[r²SCAN] Cr1 Ra1 S3 (P6₃/mmc): electric field gradient V_zz at Ra = 17.8 ×10²¹ V/m², Ra-site field-gradient asymmetry parameter = 0.00, electric field gradient V_zz at Cr = 1.89 ×10²¹ V/m², Cr-site field-gradient asymmetry parameter = 0.00, Cr NQCC (absolute value) = 6.87 MHz, highest NQR transition frequency for Cr = 3.44 MHz
[r²SCAN] CaNi2Zn10 (Fmmm): electric field gradient V_zz at Ca = -1.56 ×10²¹ V/m², Ca-site field-gradient asymmetry parameter = 0.31, Ca NQCC (absolute value) = 1.53 MHz, highest NQR transition frequency for Ca = 0.326 MHz, electric field gradient V_zz at Ni = -2.53 ×10²¹ V/m², Ni-site field-gradient asymmetry parameter = 0.24
[r²SCAN] Mn3 N2 Zn1 (P6₃/mmc): electric field gradient V_zz at Zn = -5.30 ×10²¹ V/m², Zn-site field-gradient asymmetry parameter = 0.01, Zn NQCC (absolute value) = 15.6 MHz, highest NQR transition frequency for Zn = 4.69 MHz, electric field gradient V_zz at N = -0.42 ×10²¹ V/m², N-site field-gradient asymmetry parameter = 0.17
[r²SCAN] Au1 Ba1 Ge2 Zn1 (I4̄m2): electric field gradient V_zz at Ba = 1.03 ×10²¹ V/m², Ba-site field-gradient asymmetry parameter = 0.00, Ba NQCC (absolute value) = 5.91 MHz, highest NQR transition frequency for Ba = 2.95 MHz, electric field gradient V_zz at Zn = -2.57 ×10²¹ V/m², Zn-site field-gradient asymmetry parameter = 0.00
[r2SCAN+rVV10] cesium guanidinate (Pnma): electric field gradient V_zz at Cs = -1.40 ×10²¹ V/m², Cs-site field-gradient asymmetry parameter = 0.35, Cs NQCC (absolute value) = 0.116 MHz, highest NQR transition frequency for Cs = 0.025 MHz, electric field gradient V_zz at C = 2.90 ×10²¹ V/m², C-site field-gradient asymmetry parameter = 0.55
[r²SCAN] LaBi2O4Te (P4/mmm): electric field gradient V_zz at Te = -50.0 ×10²¹ V/m², Te-site field-gradient asymmetry parameter = 0.00
[r2SCAN+U+rVV10] Cl6 Cs1 Tl1 W1 (P312): electric field gradient V_zz at W = 30.3 ×10²¹ V/m², W-site field-gradient asymmetry parameter = 0.00, electric field gradient V_zz at Cl = 12.2 ×10²¹ V/m², Cl-site field-gradient asymmetry parameter = 0.31, Cl NQCC (absolute value) = 24.1 MHz, highest NQR transition frequency for Cl = 12.2 MHz
[r2SCAN+rVV10] Br5 C2 La4 (Immm): electric field gradient V_zz at C = -2.18 ×10²¹ V/m², C-site field-gradient asymmetry parameter = 0.20
[r2SCAN+rVV10] lithium hydrogen sulfate (P2₁/c): electric field gradient V_zz at Li = 0.054 ×10²¹ V/m², Li-site field-gradient asymmetry parameter = 0.73, Li NQCC (absolute value) = 0.052 MHz, highest NQR transition frequency for Li = 0.028 MHz, electric field gradient V_zz at H = 2.63 ×10²¹ V/m², H-site field-gradient asymmetry parameter = 0.16
[r2SCAN+rVV10] Cd2 Po1 Se1 (P4̄m2): electric field gradient V_zz at Cd = -1.57 ×10²¹ V/m², Cd-site field-gradient asymmetry parameter = 0.63, electric field gradient V_zz at Po = 18.7 ×10²¹ V/m², Po-site field-gradient asymmetry parameter = 0.00, electric field gradient V_zz at Se = -5.99 ×10²¹ V/m², Se-site field-gradient asymmetry parameter = 0.00
[r²SCAN] Cr3 Fe1 (Cmmm): electric field gradient V_zz at Fe = -3.85 ×10²¹ V/m², Fe-site field-gradient asymmetry parameter = 0.20
[r²SCAN] Ag3 Cr2 Mn1 Se6 (C2/m): electric field gradient V_zz at Mn = 0.62 ×10²¹ V/m², Mn-site field-gradient asymmetry parameter = 0.36, Mn NQCC (absolute value) = 4.95 MHz, highest NQR transition frequency for Mn = 1.45 MHz, electric field gradient V_zz at Cr = 0.41 ×10²¹ V/m², Cr-site field-gradient asymmetry parameter = 0.84
[r²SCAN] Y4RhZn2Al (R-3m): electric field gradient V_zz at Rh = 2.25 ×10²¹ V/m², Rh-site field-gradient asymmetry parameter = 0.00, electric field gradient V_zz at Zn = 0.57 ×10²¹ V/m², Zn-site field-gradient asymmetry parameter = 0.00, Zn NQCC (absolute value) = 1.68 MHz, highest NQR transition frequency for Zn = 0.504 MHz
[r²SCAN] YSc2Pt9 (P4/mmm): electric field gradient V_zz at Y = 0.51 ×10²¹ V/m², Y-site field-gradient asymmetry parameter = 0.00, electric field gradient V_zz at Sc = -0.20 ×10²¹ V/m², Sc-site field-gradient asymmetry parameter = 0.00, Sc NQCC (absolute value) = 1.06 MHz, highest NQR transition frequency for Sc = 0.228 MHz
[r²SCAN] Ge2 Mn1 V1 Y1 (I4̄m2): electric field gradient V_zz at Mn = 2.27 ×10²¹ V/m², Mn-site field-gradient asymmetry parameter = 0.00, Mn NQCC (absolute value) = 18.1 MHz, highest NQR transition frequency for Mn = 5.44 MHz, electric field gradient V_zz at Ge = 8.62 ×10²¹ V/m², Ge-site field-gradient asymmetry parameter = 0.64
[r²SCAN] Ta2VGa2 (P4/mbm): electric field gradient V_zz at Ta = 4.66 ×10²¹ V/m², Ta-site field-gradient asymmetry parameter = 0.11, Ta NQCC (absolute value) = 357 MHz, highest NQR transition frequency for Ta = 76.5 MHz, electric field gradient V_zz at V = 1.38 ×10²¹ V/m², V-site field-gradient asymmetry parameter = 0.00
[r2SCAN+rVV10] Ag2 Hg1 I6 Sn1 (P1): electric field gradient V_zz at Sn = 1.93 ×10²¹ V/m², Sn-site field-gradient asymmetry parameter = 0.69
[r²SCAN] Eu1 Mg1 Pb1 (Pnma): electric field gradient V_zz at Eu = 4.55 ×10²¹ V/m², Eu-site field-gradient asymmetry parameter = 0.38, Eu NQCC (absolute value) = 99.3 MHz, highest NQR transition frequency for Eu = 29.0 MHz, electric field gradient V_zz at Mg = 0.53 ×10²¹ V/m², Mg-site field-gradient asymmetry parameter = 0.30
[r2SCAN+rVV10] Br6 In1 Rb1 Sr1 (P3̄1c): electric field gradient V_zz at Br = 23.6 ×10²¹ V/m², Br-site field-gradient asymmetry parameter = 0.35, Br NQCC (absolute value) = 176 MHz, highest NQR transition frequency for Br = 89.8 MHz
[r2SCAN+U] Fe1 Ge1 O4 Zn1 (P4₁22): electric field gradient V_zz at Zn = 2.55 ×10²¹ V/m², Zn-site field-gradient asymmetry parameter = 0.71, Zn NQCC (absolute value) = 7.53 MHz, highest NQR transition frequency for Zn = 2.09 MHz, electric field gradient V_zz at Fe = 19.2 ×10²¹ V/m², Fe-site field-gradient asymmetry parameter = 0.07
[r²SCAN] Ga4 Ni2 Zn1 (R3̄m): electric field gradient V_zz at Ni = -1.54 ×10²¹ V/m², Ni-site field-gradient asymmetry parameter = 0.00, Ni NQCC (absolute value) = 6.02 MHz, highest NQR transition frequency for Ni = 3.01 MHz, electric field gradient V_zz at Zn = -11.2 ×10²¹ V/m², Zn-site field-gradient asymmetry parameter = 0.00
[r2SCAN+rVV10] C₈H₄F₄O (P2₁/c): electric field gradient V_zz at O = -18.2 ×10²¹ V/m², O-site field-gradient asymmetry parameter = 0.31, O NQCC (absolute value) = 11.3 MHz, highest NQR transition frequency for O = 3.31 MHz
[r2SCAN+rVV10] Ba1 Bi1 Pd2 Sn1 (P2₁/m): electric field gradient V_zz at Ba = 1.86 ×10²¹ V/m², Ba-site field-gradient asymmetry parameter = 0.81, Ba NQCC (absolute value) = 10.6 MHz, highest NQR transition frequency for Ba = 5.85 MHz, electric field gradient V_zz at Sn = -9.46 ×10²¹ V/m², Sn-site field-gradient asymmetry parameter = 0.34
[r2SCAN+U+rVV10] F2 Mo1 O1 (Immm): electric field gradient V_zz at Mo = -26.2 ×10²¹ V/m², Mo-site field-gradient asymmetry parameter = 0.33, Mo NQCC (absolute value) = 13.9 MHz, highest NQR transition frequency for Mo = 4.09 MHz, electric field gradient V_zz at O = -0.84 ×10²¹ V/m², O-site field-gradient asymmetry parameter = 0.27